formula & case & functional & remark & result \\
\hline
As-doped ZnTe (F-43m, 2.8×10²⁰ cm⁻³, 1.56% of Te sites substituted) & periodic array of neutral dopants, at the undoped r2SCAN+rVV10 lattice, no spin-orbit coupling & TASK on r2SCAN geometries & not checked against measurements & valence band maximum relative to the Fermi level in the undoped crystal with the same hole density and a uniform neutralising background 0.104 eV \\
C-doped AlAs (F-43m, 6.8×10²⁰ cm⁻³, 3.12% of As sites substituted) & periodic array of neutral dopants, at the undoped r2SCAN lattice, no spin-orbit coupling & LAK on r2SCAN geometries & not checked against measurements & Fermi level position below the valence band maximum 0.131 eV; distance of the Fermi level below the bottom of the conduction band 2.267 eV \\
ZnSe (F-43m) with a substitutional phosphorus concentration of 1.4×10²¹ cm⁻³ (6.25% of the selenium sublattice) & periodic array of neutral dopants, at the undoped r2SCAN lattice, no spin-orbit coupling & LAK on r2SCAN geometries & not checked against measurements & Fermi level position below the valence band maximum 0.175 eV; distance of the Fermi level below the bottom of the conduction band 2.446 eV \\
BP (F-43m) with a substitutional silicon concentration of 2.7×10²¹ cm⁻³ (6.25% of the phosphorus sublattice) & periodic array of neutral dopants, at the undoped r2SCAN lattice, no spin-orbit coupling & HSE06 on r2SCAN geometries & not checked against measurements & Fermi level position below the VBM in a rigid-band model of the undoped host with the same number of holes 0.554 eV; g(E$_{F}$) of the undoped host in the rigid-band model at equal hole concentration 7.7e+21 per eV per cm³ \\
Mg-doped BAs (F-43m, 5.7×10²⁰ cm⁻³, 1.56% of B sites substituted) & periodic array of neutral dopants, at the undoped r2SCAN lattice, no spin-orbit coupling & r²SCAN & not checked against measurements & valence band maximum relative to the Fermi level in the undoped crystal with the same hole density and a uniform neutralising background 0.252 eV \\
BAs (F-43m) with a substitutional silicon concentration of 2.3×10²¹ cm⁻³ (6.25% of the arsenic sublattice) & periodic array of neutral dopants, at the undoped r2SCAN lattice, no spin-orbit coupling & TASK on r2SCAN geometries & not checked against measurements & valence band maximum relative to the Fermi level in the undoped crystal with the same hole density and a uniform neutralising background 0.667 eV \\